AgNi2Sn (Fm-3m, No. 225), copper substituting for nickel, 1 in every 16 substituted | optB88-vdW | density of states within about 0.4 eV of the Fermi level: 0.573 states/eV per atom
Zr2TiN3 (P-3m1), Mn substituting for Ti, 1 in 4 | GGA-PBE | density of states within about 0.4 eV of the Fermi level: 0.374 states/eV per atom | spin polarisation near the Fermi level: 8.15 % | net spin moment of the cell: 3.914 μB | largest spin moment on one atom: 3.884 μB